DFT results

Crystal; Space group; System; Functional; Result
strontium disilicide (SrSi2); P-3m1; -; PBEsol+D3(BJ); "density of states within about 0.2 eV of the Fermi level 0.211 states/eV per atom; mean Fermi velocity 6.280 10⁵ m/s"
Ta2HfVN4; P4mm; -; vdW-DF-cx; density of states within about 0.2 eV of the Fermi level 0.507 states/eV per atom
Ti3ZnB4; Pmmm; -; r2SCAN; density of states within about 0.2 eV of the Fermi level 0.183 states/eV per atom
MgTiPd2; Fm-3m; -; rSCAN; "density of states within about 0.2 eV of the Fermi level 0.769 states/eV per atom; mean Fermi velocity 4.189 10⁵ m/s"
ordered ReS1.5Te0.5; Pm; -; r2SCAN+rVV10; density of states within about 0.2 eV of the Fermi level 0.296 states/eV per atom
SrCd2O3; Cmmm; with the lattice vectors of SrCu2O3; PBEsol; density of states within about 0.2 eV of the Fermi level 0.262 states/eV per atom
MgV4GaC2; P-6m2; -; HSE06; density of states within about 0.2 eV of the Fermi level 0.364 states/eV per atom
LaPt4Al3; R-3m; ε_biax = +2.25% in the (11-20) plane; PBEsol; "density of states within about 0.2 eV of the Fermi level 0.282 states/eV per atom; energy relative to the unstrained cell 10.96 meV/atom; mean in-plane stress, positive in tension 4.340 GPa"